Computed values

W [Pm-3n], Li on W's site, the lowest of the inequivalent sites | PBEsol on r²SCAN geometries (remark: not checked against measurements) | heat of solution of Li from bulk lithium 2.06 eV
ZrC [Fm-3m], silver dopant on a carbon site (Ag_C), element-rich limits at μi = μi(pure element) or where a vacancy formation energy reaches zero, other compounds neglected | r²SCAN (remark: not checked against measurements) | solution energy of Ag under Zr-rich conditions, relative to bulk Ag 3.36 eV | solution energy of Ag under C-rich conditions, relative to bulk Ag 4.50 eV
HfN [Fm-3m], La on Hf's site, rich limits set by the pure elements or spontaneous vacancies, ignoring other compounds | r²SCAN (remark: not checked against measurements) | solution energy of La under Hf-rich conditions, relative to bulk La 1.61 eV | solution energy of La under N-rich conditions, relative to bulk La 0.72 eV
ZrN [Fm-3m], phosphorus interstitial defect (P_i), lowest-energy site, kick-out configuration with P on the N site, P coordinated by 1 N, host N displaced from lattice sites, P referenced to P2 gas | RPBE on rescaled r²SCAN geometries (remark: not checked against measurements) | dissolution energy neglecting zero-point vibrations 4.85 eV | ZPE-corrected solution energy (ZPE from r2SCAN) 4.91 eV
HfB2 [P6/mmm], potassium dopant on a hafnium site (K_Hf) | RPBE on r²SCAN geometries (remark: not checked against measurements; may not be converged with the cell's size) | heat of solution of potassium (references: bulk K and bulk Hf) 7.25 eV
RuSi [Pm-3m], lithium dopant on a ruthenium site (Li_Ru) | r²SCAN (remark: not checked against measurements) | heat of solution of lithium (references: bulk Li and bulk Ru) 1.79 eV
Ta4N5 [I4/m], lithium dopant on a tantalum site (Li_Ta), element-rich limits at μi = μi(pure element) or where a vacancy formation energy reaches zero, other compounds neglected | PBEsol on r²SCAN geometries (remark: not checked against measurements) | solution energy of Li under Ta-rich conditions, relative to bulk Li 0.76 eV | solution energy of Li under N-rich conditions, relative to bulk Li -2.07 eV
W2N [I41/amd], cobalt interstitial defect (Co_i) | RPBE on r²SCAN geometries (remark: not checked against measurements; the host's order may not be its lowest; a lower, disordered structure isn't counted) | heat of solution of Co from bulk cobalt 3.09 eV